{"compound": "amorphous indium gallium zinc oxide with an atomic ratio of In:Ga:Zn = 2:3:1", "system": "O atom (bonded to 2 In, 1 Ga and 1 Zn; 2.64 Å from the defect) at interstitial H (charge -1; as H on metal; nearest metals Ga at 1.6 Å, Ga at 2.3 Å, Ga at 2.5 Å, Ga at 2.7 Å and Ga at 3.0 Å)", "method": "HSE06 on r²SCAN geometries", "remark": "such values missed their lab check; a learned potential made the glass; usually not the lowest form at this charge", "¹⁷O NMR quadrupolar coupling parameter C_Q [MHz]": 3.53}
{"compound": "amorphous In-Zn oxide (In:Zn = 2:1)", "system": "O atom (neighbours Zn at 2.04 Å (which has 4 O), In at 2.12 Å (5 O), In at 2.31 Å (5 O); 2.66 Å from the defect) at interstitial H (charge -1; as H on metal; nearest metals In at 1.9 Å, In at 2.0 Å, In at 2.2 Å, In at 3.0 Å and Zn at 3.3 Å)", "method": "LAK on r²SCAN geometries", "remark": "such values missed their lab check; a learned potential made the glass; usually not the lowest form at this charge; includes a lasting rearrangement of the glass", "¹⁷O NMR quadrupolar coupling parameter C_Q [MHz]": -3.22, "electric field gradient asymmetry parameter": 0.78}
{"compound": "amorphous In-Ga-Zn oxide (In:Ga:Zn = 3:2:1)", "system": "O atom (bonded to 1 In and 2 Ga; 2.70 Å from the defect) at interstitial H (charge -1; as H on metal; nearest metals Ga at 1.6 Å, Ga at 2.9 Å, In at 3.0 Å, Zn at 3.5 Å and Ga at 3.5 Å)", "method": "LAK on r²SCAN geometries", "remark": "such values missed their lab check; a learned potential made the glass; usually not the lowest form at this charge", "¹⁷O NMR quadrupolar coupling parameter C_Q [MHz]": 5.25}
{"compound": "amorphous Ga-Zn oxide (Ga:Zn = 5:1)", "system": "O atom (bonded to 2 Ga and 2 Zn; 3.97 Å from the defect) at an O vacancy holding two H (charge +2; as one H on metal and a hydroxyl; the missing O was bonded to 3 Ga; nearest metals Ga at 1.9 Å, Ga at 2.0 Å, Ga at 2.1 Å, Zn at 3.0 Å and Ga at 3.1 Å)", "method": "HSE06 on r²SCAN geometries", "remark": "such values missed their lab check; a learned potential made the glass", "¹⁷O NMR quadrupolar coupling parameter C_Q [MHz]": 2.01}
{"compound": "amorphous Ga-Zn oxide (Ga:Zn = 1:2)", "system": "O atom (bonded to 1 Ga and 2 Zn at 1.83 to 1.85 Å), defect-free, quenched sample 7", "method": "LAK on r²SCAN geometries", "remark": "such values missed their lab check; a learned potential made the glass", "¹⁷O NMR quadrupolar coupling parameter C_Q [MHz]": 5.03}
{"compound": "amorphous In-Ga oxide (In:Ga = 2:1)", "system": "O atom (bonded to 2 In and 1 Ga; 3.88 Å from the defect) at interstitial H (charge +1; as a hydroxyl; nearest metals In at 2.5 Å, In at 2.5 Å, In at 2.6 Å, In at 2.9 Å and Ga at 3.0 Å)", "method": "HSE06 on r²SCAN geometries", "remark": "such values missed their lab check; a learned potential made the glass", "¹⁷O NMR quadrupolar coupling parameter C_Q [MHz]": 5.73}
{"compound": "amorphous indium gallium zinc oxide with an atomic ratio of In:Ga:Zn = 1:2:1", "system": "O atom (bonded to 1 In and 2 Ga; 2.81 Å from the defect) at an O vacancy (charge 0; the missing O was bonded to 1 In, 1 Ga and 1 Zn; nearest metals In at 1.3 Å, Ga at 1.7 Å, Zn at 3.2 Å, In at 3.4 Å and Zn at 3.5 Å)", "method": "LAK on r²SCAN geometries", "remark": "such values missed their lab check; a learned potential made the glass; includes a lasting rearrangement of the glass", "¹⁷O NMR quadrupolar coupling parameter C_Q [MHz]": 5.79}
{"compound": "amorphous Ga2O3 (a-Ga2O3)", "system": "O atom (bonded to 3 Ga; 3.70 Å from the defect) at an O vacancy (charge +2; the missing O was bonded to 3 Ga; nearest metals Ga at 1.9 Å, Ga at 2.1 Å, Ga at 2.4 Å, Ga at 3.5 Å and Ga at 3.5 Å)", "method": "r2SCAN", "remark": "such values missed their lab check; a learned potential made the glass", "¹⁷O NMR quadrupolar coupling parameter C_Q [MHz]": 5.69, "electric field gradient asymmetry parameter": 0.47}
{"compound": "a-InGaO (In:Ga = 1:5)", "system": "O atom (bonded to 3 Ga at 1.82 to 1.98 Å), defect-free, quenched sample 5", "method": "LAK on r²SCAN geometries", "remark": "such values missed their lab check; a learned potential made the glass", "¹⁷O NMR quadrupolar coupling parameter C_Q [MHz]": 4.42}
{"compound": "amorphous indium gallium zinc oxide with an atomic ratio of In:Ga:Zn = 5:1:6", "system": "O atom (bonded to 3 In and 1 Ga; 3.51 Å from the defect) at an O vacancy with one H 3.3 Å away (charge -1; as H on metal; the missing O was bonded to 2 In and 2 Zn; the metals nearest to the vacant site are In at 1.6 Å, Zn at 1.8 Å, Zn at 2.0 Å, Zn at 2.3 Å and Zn at 3.6 Å)", "method": "r2SCAN", "remark": "such values missed their lab check; a learned potential made the glass; it may ionize in a larger cell; metals trap two of the electrons, and in HSE06 such forms are almost never as stable as charge +1", "¹⁷O NMR quadrupolar coupling parameter C_Q [MHz]": 2.15, "electric field gradient asymmetry parameter": 0.74}
{"compound": "a-GaZnO (Ga:Zn = 1:1)", "system": "O atom (bonded to 1 Ga and 2 Zn at 1.86 to 1.94 Å), defect-free, quenched sample 8", "method": "LAK on r²SCAN geometries", "remark": "such values missed their lab check; a learned potential made the glass", "¹⁷O NMR quadrupolar coupling parameter C_Q [MHz]": 3.03}
{"compound": "a-InZnO (In:Zn = 5:1)", "system": "O atom (bonded to 3 In and 1 Zn; 2.94 Å from the defect) at interstitial H (charge +1; as a hydroxyl; nearest metals Zn at 2.3 Å, Zn at 2.3 Å, In at 2.5 Å, In at 2.6 Å and In at 2.7 Å)", "method": "r2SCAN", "remark": "such values missed their lab check; a learned potential made the glass; the sign means little, as η is near 1", "¹⁷O NMR quadrupolar coupling parameter C_Q [MHz]": 2.77, "electric field gradient asymmetry parameter": 0.93}
{"compound": "a-InGaO (In:Ga = 1:1)", "system": "O atom (bonded to 3 In; 2.99 Å from the defect) at an O vacancy (charge +2; the missing O was bonded to 2 In and 2 Ga; nearest metals Ga at 2.0 Å, Ga at 2.1 Å, In at 2.4 Å, In at 2.5 Å and Ga at 3.2 Å)", "method": "r2SCAN", "remark": "such values missed their lab check; a learned potential made the glass", "¹⁷O NMR quadrupolar coupling parameter C_Q [MHz]": 4.32, "electric field gradient asymmetry parameter": 0.56}
{"compound": "amorphous indium gallium zinc oxide with an atomic ratio of In:Ga:Zn = 1:4:1", "system": "O atom (bonded to 2 Ga and 1 Zn; 3.18 Å from the defect) at an O vacancy (charge +2; the missing O was bonded to 2 Ga and 1 Zn; nearest metals Ga at 2.0 Å, Ga at 2.3 Å, Ga at 2.6 Å, Zn at 2.7 Å and In at 3.4 Å)", "method": "r2SCAN", "remark": "such values missed their lab check; a learned potential made the glass; includes a lasting rearrangement of the glass", "¹⁷O NMR quadrupolar coupling parameter C_Q [MHz]": 6.13, "electric field gradient asymmetry parameter": 0.62}
{"compound": "a-InGaO (In:Ga = 1:2)", "system": "O atom (bonded to 3 Ga; 2.28 Å from the defect) at interstitial H (charge -1; as H on metal; nearest metals In at 1.8 Å, In at 1.9 Å, Ga at 2.6 Å, Ga at 3.0 Å and Ga at 3.1 Å)", "method": "HSE06 on r²SCAN geometries", "remark": "such values missed their lab check; a learned potential made the glass; usually not the lowest form at this charge; includes a lasting rearrangement of the glass", "¹⁷O NMR quadrupolar coupling parameter C_Q [MHz]": 6.88}
{"compound": "a-GaZnO (Ga:Zn = 2:1)", "system": "O atom (bonded to 2 Ga and 1 Zn; 2.88 Å from the defect) at interstitial H (charge -1; as a hydroxyl; nearest metals Ga at 2.5 Å, Ga at 2.7 Å, Ga at 3.1 Å, Ga at 3.3 Å and Ga at 3.3 Å)", "method": "r2SCAN", "remark": "such values missed their lab check; a learned potential made the glass; metals trap two of the electrons; includes a lasting rearrangement of the glass", "¹⁷O NMR quadrupolar coupling parameter C_Q [MHz]": 4.84, "electric field gradient asymmetry parameter": 0.89}
{"compound": "amorphous In-Ga-Zn oxide (In:Ga:Zn = 2:1:3)", "system": "O atom (bonded to 1 In and 2 Ga; 3.40 Å from the defect) at an O vacancy (charge 0; the missing O was bonded to 3 In; nearest metals In at 1.9 Å, In at 2.0 Å, In at 2.6 Å, Ga at 2.7 Å and Ga at 3.2 Å)", "method": "HSE06 on r²SCAN geometries", "remark": "such values missed their lab check; a learned potential made the glass", "¹⁷O NMR quadrupolar coupling parameter C_Q [MHz]": 4.10}
{"compound": "amorphous indium gallium zinc oxide with an atomic ratio of In:Ga:Zn = 1:3:6", "system": "O atom (bonded to 1 Ga and 2 Zn; 3.48 Å from the defect) at an O vacancy (charge 0; the missing O was bonded to 2 Ga and 2 Zn; nearest metals Ga at 1.5 Å, Zn at 1.6 Å, Zn at 2.3 Å, Ga at 2.7 Å and Ga at 3.5 Å)", "method": "r2SCAN", "remark": "such values missed their lab check; a learned potential made the glass; the sign means little, as η is near 1", "¹⁷O NMR quadrupolar coupling parameter C_Q [MHz]": 4.42, "electric field gradient asymmetry parameter": 0.93}
{"compound": "a-GaZnO (Ga:Zn = 1:5)", "system": "O atom (bonded to 1 Ga and 3 Zn; to 1 Ga and 2 Zn without the defect; 3.70 Å from the defect) at an O vacancy holding one H (charge +1; as H on metal; the missing O was bonded to 1 Ga and 3 Zn; nearest metals Ga at 1.7 Å, Zn at 2.0 Å, Zn at 2.3 Å, Zn at 2.4 Å and Zn at 3.4 Å)", "method": "HSE06 on r²SCAN geometries", "remark": "such values missed their lab check; a learned potential made the glass", "¹⁷O NMR quadrupolar coupling parameter C_Q [MHz]": -1.43}
{"compound": "a-InZnO (In:Zn = 1:3)", "system": "O atom (bonded to 2 In and 2 Zn; 2.83 Å from the defect) at an O vacancy (charge 0; the missing O was bonded to 2 In and 1 Zn; nearest metals Zn at 1.2 Å, In at 1.9 Å, In at 2.1 Å, Zn at 3.2 Å and Zn at 3.4 Å)", "method": "HSE06 on r²SCAN geometries", "remark": "such values missed their lab check; a learned potential made the glass", "¹⁷O NMR quadrupolar coupling parameter C_Q [MHz]": 4.32}
{"compound": "a-InGaO (In:Ga = 3:1)", "system": "O atom (bonded to 3 In and 1 Ga; 2.73 Å from the defect) at an O vacancy holding two H (charge +2; as one H on metal and a hydroxyl; the missing O was bonded to 3 In and 1 Ga; nearest metals Ga at 2.0 Å, In at 2.1 Å, In at 2.2 Å, In at 2.4 Å and In at 3.6 Å)", "method": "r2SCAN", "remark": "such values missed their lab check; a learned potential made the glass", "¹⁷O NMR quadrupolar coupling parameter C_Q [MHz]": -2.57, "electric field gradient asymmetry parameter": 0.35}
{"compound": "amorphous In-Ga-Zn oxide (In:Ga:Zn = 2:1:2)", "system": "O atom (bonded to 2 In, 1 Ga and 1 Zn; 3.18 Å from the defect) at interstitial H (charge -1; as H on metal; nearest metals Zn at 1.7 Å, Ga at 2.0 Å, Zn at 2.0 Å, Ga at 3.1 Å and Zn at 3.2 Å)", "method": "r2SCAN", "remark": "such values missed their lab check; a learned potential made the glass; usually not the lowest form at this charge", "¹⁷O NMR quadrupolar coupling parameter C_Q [MHz]": 3.61, "electric field gradient asymmetry parameter": 0.59}
{"compound": "amorphous indium gallium zinc oxide with an atomic ratio of In:Ga:Zn = 10:1:1", "system": "O atom (bonded to 2 In and 1 Ga; to 3 In and 1 Ga without the defect; 3.21 Å from the defect) at an O vacancy holding two H (charge +2; as one H on metal and a hydroxyl; the missing O was bonded to 2 Ga and 1 Zn; nearest metals Ga at 1.8 Å, Zn at 1.9 Å, Ga at 2.8 Å, Ga at 3.2 Å and In at 3.5 Å)", "method": "HSE06 on r²SCAN geometries", "remark": "such values missed their lab check; a learned potential made the glass", "¹⁷O NMR quadrupolar coupling parameter C_Q [MHz]": 4.72}